DFT results

| crystal | symmetry | theory | result |
|---|---|---|---|
| hexagonal yttrium orthoferrite | P6₃cm, hexagonal | r2SCAN | Curie Weiss temperature -937 K |
| SmScO₃ (samarium scandate) | Pnma, orthorhombic | r2SCAN | electrons per atom (filled shells, Sm 5d) 1.2; band centre from the valence band top (filled shells, Sm 5d) -2.17 eV; electrons per atom (filled shells, Sc 3d) 1.2; band centre from the valence band top (filled shells, Sc 3d) -2.18 eV; electrons per atom (filled shells, O 2p) 4.9; band centre from the valence band top (filled shells, O 2p) -1.58 eV |
| Pd₅Mg₄Y | P4/mmm, tetragonal | r2SCAN | width of hyperbolic range 0.00 eV; mean interband ε2 from 800 to 2500 nm 29 |
| CaZnPF | P4/nmm | r2SCAN | energy above hull 38 meV/atom; cohesive energy 4.04 eV/atom; density 3.94 g/cm³ |
| ZnPdCa₂ | P4/mmm, tetragonal | r2SCAN | mean Bader charge (Ca) 1.31 e; mean Bader charge (Pd) -1.53 e; mean Bader charge (Zn) -1.08 e |
| K3CuP2S7 | P21/c | r2SCAN+rVV10 shifted to the HSE06 gap | refractive index at 589 nm (nearly perpendicular to the ab plane) 2.10; refractive index at 589 nm (at 8° from a) 2.19; refractive index at 589 nm (along b) 2.23 |
| Sn₂Se₃S | Pmn2₁, orthorhombic | r2SCAN+rVV10 shifted to the HSE06 gap | refractive index at long wavelengths 2.95; electronic permittivity 8.68; refractive index at 589 nm 3.49; birefringence at long wavelengths 0.082; birefringence at 589 nm 0.198; onset of direct absorption at 1 per μm 1.84 eV |
| NiMgSc₄ | F4̄3m, cubic | r2SCAN | site moments (Mg) 0.05 μB |
| YTeF | P4/nmm, tetragonal | r2SCAN | mean Bader charge (Y) 2.04 e; mean Bader charge (Te) -1.17 e; mean Bader charge (F) -0.87 e |
| Sn₂In₃IrSc₃ | P6̄2m, hexagonal | r2SCAN | calculated band gap 0.00 eV |
| Nb2SbO7F | Cmmm | r2SCAN shifted to the HSE06 gap | refractive index at 589 nm (along a) 2.15; refractive index at 589 nm (along b) 2.09; refractive index at 589 nm (along c) 2.50 |
| ScNi6In6 | Immm | r2SCAN | formation energy -0.24 eV per atom |